DFT results

Formula & Symmetry & Case & Theory & Remark & Defect formation energy [eV] \\
\hline
Rb$_{2}$PdHg$_{2}$Cl$_{8}$ & C2/m & neutral Pd-on-Hg antisite (Pd$_\text{Hg}$), 26-atom cell, μ$_{i}$ = μ$_{i}$(pure element) & MACE-MPA-0+D3(BJ) (machine-learned potential) & - & 0.96 \\
Si$_{8}$C$_{7}$Ge & Amm2 & neutral vacant C site (Va$_\text{C}$) (site 2 of 4), 32-atom cell, μ$_{i}$ = μ$_{i}$(pure element) & r2SCAN & - & 4.59 \\
Sc$_{2}$InN$_{3}$ & P4/mmm & neutral vacant In site (Va$_\text{In}$), 48-atom cell, μ$_{i}$ = μ$_{i}$(pure element) & HSE06 & doubtful: it includes the strain energy of another functional's geometry & 5.82 \\
La2AgBi & P4/mmm & neutral Ag-on-Bi antisite, 32-atom cell, from the pure elements & MS0 & doubtful: it includes the strain energy of another functional's geometry & 1.66 \\
Mo2Ru2CN & Pm & neutral N-on-Ru antisite (next to 2 C and 1 N), 36-atom cell, from the pure elements & TM & doubtful: it includes the strain energy of another functional's geometry & 1.73 \\
V$_{2}$AgO$_{6}$ & P-1 & neutral vanadium-on-Ag antisite, 36-atom cell, μ$_{i}$ = μ$_{i}$(pure element) & LDA & doubtful: it includes the strain energy of another functional's geometry & -6.96 \\
YCu3Ga2 & P63/mmc & neutral Cu vacancy (12-fold site), 36-atom cell, from the pure elements & HSE06 & doubtful: it includes the strain energy of another functional's geometry & 1.38 \\
Rh$_{3}$Pt$_{5}$ & C2 & neutral vacant Pt site (Va$_\text{Pt}$) (next to 6 Pt and 6 Rh), 32-atom simulation cell, Pt-rich chemical potentials & AM05 & doubtful: it includes the strain energy of another functional's geometry & 1.69 \\
La$_{2}$Ag$_{3}$Zn$_{4}$In & P-4m2 & neutral In-on-Ag antisite (In$_\text{Ag}$) (5-fold site), 30-atom cell, μ$_{i}$ = μ$_{i}$(pure element) & MACE-MPA-0 (machine-learned potential) & - & -0.24 \\
ZrPd$_{2}$Sb & P6$_{3}$/mmc & neutral vacant Zr site (Va$_\text{Zr}$), 32-atom cell, μ$_{i}$ = μ$_{i}$(pure element) & r2SCAN-L & doubtful: it includes the strain energy of another functional's geometry & 2.62 \\
AgSbTe2 & P-3m1 & neutral Ag vacancy (site 1 of 2), 36-atom cell, from the pure elements & PBEsol & - & 0.47 \\
VO (vanadium monoxide) & P4/nmm & neutral H at an interstitial site (H$_\text{i}$), 32-atom simulation cell, O-rich chemical potentials & r2SCAN & doubtful: the cells may differ in a second way, such as a distortion that only some of them made, so their differences needn't come from the stated change & -0.08 \\
In$_{3}$Ga$_{5}$P$_{7}$As & Cm & neutral vacant In site (Va$_\text{In}$) (site 2 of 3), 32-atom cell, μ$_{i}$ = μ$_{i}$(pure element) & HSE06 & doubtful: it includes the strain energy of another functional's geometry & 4.81 \\
WPd$_{12}$In$_{3}$ & P4/mmm & neutral In-on-Pd antisite (In$_\text{Pd}$) (site 1 of 5), 32-atom cell, μ$_{i}$ = μ$_{i}$(pure element) & r2SCAN+rVV10 & - & 0.81 \\
CsCoC$_{4}$O$_{4}$ & I-4 & neutral vacant Co site (Va$_\text{Co}$), 40-atom cell, μ$_{i}$ = μ$_{i}$(pure element) & MS1 & doubtful: it includes the strain energy of another functional's geometry & 4.65 \\
W$_{2}$TiMoTe$_{8}$ & P-6m2 & neutral vacant W site (Va$_\text{W}$), 36-atom cell, μ$_{i}$ = μ$_{i}$(pure element) & HSE06 & doubtful: it includes the strain energy of another functional's geometry & 3.78 \\
Hf$_{3}$Zr$_{3}$Nb$_{2}$N$_{8}$ & C2/m & neutral vacant N site (Va$_\text{N}$) (site 3 of 4), 48-atom cell, μ$_{i}$ = μ$_{i}$(pure element) & PBEsol & doubtful: it relaxed to a cell whose proportions differ from the given one's by over 8% & 3.51 \\
Si$_{2}$CGe & Pmc2$_{1}$ & neutral vacant C site (Va$_\text{C}$) (site 2 of 2), 32-atom cell, μ$_{i}$ = μ$_{i}$(pure element) & MACE-MPA-0 (machine-learned potential) & doubtful: it relaxed to a cell whose proportions differ from the given one's by over 8% & 0.55 \\
Zr$_{3}$AlS & Cmcm & neutral S-on-Al antisite (S$_\text{Al}$), 30-atom cell, μ$_{i}$ = μ$_{i}$(pure element) & PET-OMat-S (machine-learned potential) & doubtful: it relaxed to a cell whose proportions differ from the given one's by over 8% & -1.50 \\
MgCdO$_{2}$ & Pmmn & neutral Cd-on-Mg antisite (Cd$_\text{Mg}$), 32-atom cell, μ$_{i}$ = μ$_{i}$(pure element) & LDA & doubtful: it includes the strain energy of another functional's geometry & 3.42 \\
Sc$_{3}$Ru$_{2}$In$_{3}$ & P31m & neutral vacant Sc site (Va$_\text{Sc}$), 24-atom cell, μ$_{i}$ = μ$_{i}$(pure element) & HSE06 & doubtful: it includes the strain energy of another functional's geometry & 3.54 \\
Ta$_{2}$NbV$_{3}$N$_{6}$ & P-6 & neutral vacant vanadium site (Va$_\text{V}$) (3-fold site), 36-atom cell, μ$_{i}$ = μ$_{i}$(pure element) & r2SCAN+D3(BJ)-ATM & - & 4.41 \\
Ga8P3As2Sb3 & P3m1 & neutral Ga vacancy (next to 4 P), 48-atom cell, from the pure elements & PET-OMat-S (machine-learned potential) & - & 3.62 \\
LaIr$_{2}$Ga$_{2}$ & P4/nmm & neutral vacant Ir site (Va$_\text{Ir}$) (4-fold site), 30-atom cell, μ$_{i}$ = μ$_{i}$(pure element) & PBEsol & - & 1.46 \\